DFT results

a single Ni adatom on one layer of pseudomorphic Ni on Ru(0001) was studied in DFT (PBEsol) (remark: the added element's arrangement is assumed), where its energy of the hcp hollow relative to the fcc hollow equals -0.292 eV.